Nb4Si3C (Pm-3m) / PBEsol (remark: doubtful: it includes the strain energy of another functional's geometry) / formation energy: -0.06 eV/atom
MoSeTe (R3m, No. 160), atomically thin sheet, 1-layer / LDA / formation energy: -0.36 eV/atom
Ag2ZnSnO4 (C2/m, No. 12) / MACE-MPA-0 (machine-learned potential) / formation energy: -1.16 eV/atom
TiSi3C4 (P3m1, No. 156) / PBEsol / formation energy: -0.17 eV/atom
CuInSeS (Cc, No. 9) / PBE (remark: doubtful: it includes the strain energy of another functional's geometry) / formation energy: -0.44 eV/atom
WO2 (P21/c) / PBE / formation energy: -1.60 eV/atom; vs experimental value: formation enthalpy = -590 kJ/mol, or -2.04 eV/atom (monoclinic)
Sn4SiGe5 (R3m, No. 160) / PBEsol / formation energy: 0.10 eV/atom
α-NbPd3 / r²SCAN (remark: doubtful: it includes the strain energy of another functional's geometry) / formation energy: -0.43 eV/atom
CdMgGa4O8 (F-43m, No. 216) / PBEsol / formation energy: -1.98 eV/atom
CsRb3Au4 (P4/mmm, No. 123) / PET-MAD-S 1.6 (machine-learned potential) / formation energy: -0.30 eV/atom
double perovskite barium yttrium niobate / LAK (remark: doubtful: it includes the strain energy of another functional's geometry) / formation energy: -3.47 eV/atom
rocksalt scandium(III) nitride (Fm-3m, No. 225) / LDA / formation energy: -2.30 eV/atom; vs experimental value: formation enthalpy = -285 kJ/mol (298 K)